CHNC(CH3)NC(ads) → CH3C(N)NC(ads) + CH(ads) on mixed-terminated (Al/Co) CoAl(110) / harmonic transition-state theory on rev-vdW-DF2 (remark: this method missed its lab check on barriers; the program warned about an electronic state) / log10(k_rev/s⁻¹) at 300 °C, per site at unit coverages: -1.3
a 5-atom In cluster on bare α-Al2O3(0001), unreacted with the surface / r2SCAN+rVV10 (remark: this method missed its lab check; the flat form isn't level) / energy of the heaped or upright form less the flat-lying form: 0.53 eV
Σ9 (110) twist grain boundary in bcc Mo / DFT-r2SCAN (remark: not checked against measurements) / W_sep: 4.86 J m⁻²
Sb_5 on NH-terminated TiN(111), NH filling every site of the next N layer, lowest-lying isomer found, unreacted with the support / RPBE (remark: the same calculation in r2SCAN+rVV10 missed its lab check; an idealized termination) / cluster binding energy per atom vs. separated adatoms on the surface (positive = bound): 1.86 eV / detachment energy of one atom to an isolated adatom: 1.33 eV / E_bind per atom, free-atom reference (positive = stable): 2.00 eV / fragmentation energy into adsorbed clusters of 3 and 2 atoms: 1.83 eV
gas-phase dissociative electron attachment e⁻ + Si(OH)(OtBu)3 → Si(OH)(OtBu)2 + OtBu⁻ / B2GP-PLYP-D3(BJ)//ωB97X-D3(BJ) (remark: not checked against measurements) / thermodynamic threshold energy at 0 K: 3.63 eV
decomposition of adsorbed CH3N(C)CH to adsorbed CH3NC and adsorbed CH on the Ru(0001) surface / RPBE//rev-vdW-DF2 / forward barrier E_a,fwd, referenced to the adsorbed reactant: 0.44 eV
N2OSi2 (space group Cmc2_1), O(N)–Vac(Si) complex, charge 0, spin 1/2, about C1 symmetry, nucleus: Si with 1 O at 1.62 Å and 3 N at 1.70 to 1.89 Å, 3.08 Å from the atom with the most spin / PBEsol on HSE06 geometries / local spin population from Voronoi analysis: 0.020 electrons
Rh self-diffusion along the coincidence interface of Rh(111) with Si-terminated 3C-SiC(111), matched at 4:3 surface cells, rotated by 30°, SiC strained by 0.7% and 0.7% / RPBE (remark: the same calculation in r2SCAN missed its lab check; an idealized interface; may depend on the cell's width) / Rh vacancy migration energy along [-101]: 1.51 eV / Rh vacancy migration energy along [1-21]: 1.51 eV
low-density a-InGaZnO4 (ρ = 5.24 g/cm³), 24 In atoms, defect-free, melt-quenched sample 3 / DFT-r2SCAN (remark: not checked against measurements; a learned potential made the glass) / site-averaged In 1s binding energy shift ΔE_B neglecting final-state effects for the 15 atoms with a first coordination shell of 5 O, relative to the overall In average: 0.06 eV / site-averaged In 1s binding energy shift ΔE_B neglecting final-state effects for the 7 atoms with a first coordination shell of 6 O, relative to the overall In average: -0.29 eV
zinc-blende AlAs (space group F-43m), Sc on Al's site, with the pure elements as reservoirs / r2SCAN with HSE06 band edges (remark: not checked against measurements) / defect formation energy with E_F halfway between the VBM and CBM: -0.47 eV / stable charge state q at midgap E_F: 0.00 e
Cp ligand loss from Al(N(CH3)2)(Cp)* to give Al(N(CH3)2)* and adsorbed Cp on Al/Ni-terminated NiAl(110) / r2SCAN+rVV10//rev-vdW-DF2 (remark: this method puts whole depositions too far uphill) / Δ_rE for separately adsorbed species: 0.40 eV
a-SiO2 (4.1 OH/nm²), PH3 adsorbed, cell footprint 1.45 nm² / r2SCAN+rVV10 (remark: one patch of a glass that a learned potential made; the slab has a lower form) / shortest phosphorus–hydrogen distance, from the molecule to the surface: 2.31 Å / net QTAIM (Bader) charge of the adsorbed species: 0.07 e
magnesium-doped wurtzite ZnO (66.7% of cation sites), fully relaxed Mg32Zn16O48 supercell, one special quasi-random structure / HSE06 on r2SCAN+rVV10 geometries (remark: this method missed its lab check) / calculated band gap (counting any defect levels): 4.13 eV
Si(001)-(2×1):H surface, apart from the reacting sites, reaction GeH2* → Ge* + H2(g) (elimination from an adsorbed fragment; the group's H leaves with one of its own H atoms) bridging neighbouring atoms of two dimers in one row (Si and Si), cell cross-section 2.36 nm² parallel to the surface / HSE06-D3(BJ)//r2SCAN+rVV10 (remark: not checked against measurements) / E_rxn to fully separated products: 0.71 eV / pre-desorption reaction energy (to adsorbed products): 0.67 eV / desorption energy E_des (gaseous product): 0.04 eV
gas-phase reaction ZnCl(acac) → Zn(acac) + Cl, acac: acetylacetonato / CCSD(T)//PBE0-D3(BJ) / bond dissociation enthalpy at 298 K: 447.4 kJ mol⁻¹
gas-phase reaction B(SH)3 → B(SH)2 + SH / a collision-limit estimate on CCSD(T)//PBE0-D3(BJ) (remark: not checked against measurements) / log10 of the upper limit to the high-pressure-limit rate constant (s⁻¹) at 200 °C: -27.6 / log10 of the upper limit to the high-pressure-limit rate constant (s⁻¹) at 300 °C: -19.7 / log10 of the upper limit to the high-pressure-limit rate constant (s⁻¹) at 400 °C: -14.0
aqueous equilibrium N2H6²⁺ ⇌ N2H5⁺ + H⁺, ligand, in any protonation state: hydrazine / ωB97M-V/SMD//B3LYP-D4 with 12 explicit outer waters (remark: the method's mean absolute error on like measurements is 1.1 log units) / pKa (25 °C): -1.2 / standard Gibbs energy of reaction (Δ_rG°) at 25 °C: -6.6 kJ mol⁻¹
the reaction MoO(OH)* → MoO2* + H* on Mo/Si-terminated tetragonal MoSi2(110) / optB88-vdW//rev-vdW-DF2 (remark: the same calculation in rev-vdW-DF2 missed its lab check) / forward barrier E_a,fwd, referenced to the adsorbed reactant: 0.93 eV
N + Au system (two neutral atoms in free space), lowest-energy electronic state found / scalar-relativistic r2SCAN / ε_HOMO(R = 1.8 Å): -6.89 eV
SiH2 adsorbed on the Pt(111) surface / rev-vdW-DF2 / closest Si(ads)–Pt(surf) contact: 2.33 Å / intramolecular Si–H bond length of the adsorbed species: 1.50 Å
bare β-Si3N4(0001), reaction Si2Cl6 → SiCl3* + SiCl3* (dissociative adsorption; SiCl3 = trichlorosilyl), calculated in a cell of 1.50 square nanometers / RPBE//r2SCAN+rVV10 (remark: r2SCAN+rVV10 missed its lab check on barriers; other bonds change too) / reverse barrier: 2.86 eV
NH3* dissociation to NH2* + H* on F/Ir(111) with 7.8 F atoms/nm², 1.03 nm² of surface per periodic cell / rev-vdW-DF2 (remark: this method missed its lab check on clean surfaces' barriers; any barrier to entering the layer is left out) / E_TS relative to the gas-phase reactant: -0.60 eV
monoclinic Ga2O3, Tc on Ga's site, on the Ga site with 6 O neighbours at a mean 2.00 Å, net spin 3 μB at charge +1 and 2 μB at charge 0 / DFT-HSE06 (remark: the host also self-traps holes; such values missed their lab check) / full width at half maximum of the emission band at 0 K for hole capture at charge 0: 0.53 eV
reaction AlH3(N(CH3)3)* → AlH3* + N(CH3)3* on Al/Sc-terminated Al3Sc(111) precovered with 16.4 Al per nm², 1.16 nm² of surface per periodic cell / harmonic transition-state theory on optB88-vdW//rev-vdW-DF2 (remark: the same calculation in rev-vdW-DF2 missed its lab check on clean surfaces' barriers; the surface itself rearranges; the layer rearranges into a lower form than its reference; only an estimate, as no saddle converged; may be too fast, as any rise to the separated fragments isn't counted) / base-10 logarithm of the forward reaction rate constant in s⁻¹ at 200 °C: 7.4 / base-10 logarithm of the forward reaction rate constant in s⁻¹ at 300 °C: 8.5 / base-10 logarithm of the forward reaction rate constant in s⁻¹ at 400 °C: 9.3 / log10 of the probability of reaction per surface impingement from the gas at 300 °C: 0.0
gas-phase reaction Lu(NH2)3 → Lu(NH2)2 + NH2 / a collision-limit estimate on ωB97M-V//PBE0-D3(BJ) (remark: not checked against measurements) / log10 of the upper limit to the high-pressure-limit rate constant (s⁻¹) at 200 °C: -26.4 / log10 of the upper limit to the high-pressure-limit rate constant (s⁻¹) at 300 °C: -18.5 / log10 of the upper limit to the high-pressure-limit rate constant (s⁻¹) at 400 °C: -13.0
Cs + Ir system (two neutral atoms in free space), lowest-energy electronic solution found, head-on encounter, energy as E_CM / scalar-relativistic ωB97M-V (remark: not checked against measurements; lacks spin-orbit coupling, which matters here) / distance of closest approach r_0 at E = 1 eV: 1.994 Å / distance of closest approach r_0 at E = 3 eV: 1.894 Å / distance of closest approach r_0 at E = 10 eV: 1.725 Å / distance of closest approach r_0 at E = 30 eV: 1.521 Å / distance of closest approach r_0 at E = 100 eV: 1.264 Å
the gas-phase reaction Ru(C2H5)Cp(CO) + SiH3NHSiH3 → RuH(N(SiH3)2)(C2H5)Cp(CO), second reactant: a molecular model of an imide bridge; surface modeled: silicon nitride / PBE0-D3(BJ)//ωB97X-D3(BJ) (remark: not checked against measurements; a species has a lower, rearranged form) / 298 K reaction enthalpy: 41.7 kJ mol⁻¹
2H-WS2 (P63/mmc) containing 2.3×10²¹ cm⁻³ substitutional Ta_W defects (12.5% of W sites), layered bulk crystal, periodic neutral dopants, pristine r2SCAN+rVV10 cell, no SOC / LAK on r2SCAN+rVV10 geometries (remark: not checked against measurements) / distance of E_F below the VB edge (undoped host, equal number of holes, jellium countercharge): 0.765 eV
vacuum-separated HfO2 (111) slab containing 5 cation layers and constructed from the monoclinic structure (space group P21/c), 2 H2O adsorbed on each surface per 49 Å² cell / one-shot HSE06 on r2SCAN+rVV10 orbitals and geometries (remark: not checked against measurements; sensitive to the arrangement of H; the k-mesh can miss a band edge) / ionisation energy (mean of both faces): 7.57 eV / electron affinity E_vac − E_C (avg. of both sides): 1.67 eV / calculated band gap (counting any surface states): 5.90 eV
C (space group Fd-3m), Ni(C), defect charge -1, spin moment 3 μ_B, concentration 1·10²⁰ cm⁻³, RTA solution at T = 300 K, neglecting scattering by free electrons and holes / PBEsol (partly with r2SCAN force constants) + T-matrix and Boltzmann transport (remark: the same calculation in r2SCAN missed its lab check on dopants that give free carriers; leaves out scattering by the defect's spin or reorientation; from a small supercell, whose images affect the defect strongly) / vibrational frequency below which modes carry 50% of the phonon heat flux: 7.2 THz / MFP at the 50% point of the phonon thermal conductivity accumulation function: 250 nm
oxygen-deficient Al-doped rutile TiO2 (2 Ti-site Al and 1 O vacancy in 16 f.u.), (101) film with in-plane lattice fixed to RuO2, most favorable arrangement found, P1 symmetry, in the ideal rutile frame, one domain, fixed-cell response at 0 K / r2SCAN+rVV10 with PBEsol's Born charges and ε∞ (remark: this method missed its lab check; the rutile cell can't hold a distortion that may lower it; for one orientation of the dopants; the cell is polar, so this may be a frozen ferroelectric's response; r2SCAN+rVV10 missed a lab check of how strain shifts anatase's soft mode; undoped rutile TiO2 comes out much too soft) / out-of-plane induced polarization at 1 MV/cm (softer sense): 16.10 μC/cm2 / energy-storage density W at 1 MV/cm normal to the film in the softer sense: 6.38 J/cm³
the Σ9 (114)[1-10] symmetric tilt grain boundary in CsCl-type RuAl / DFT-r2SCAN (remark: not checked against measurements) / grain boundary energy: 1.645 J m⁻² / excess volume per unit area: 0.27 Å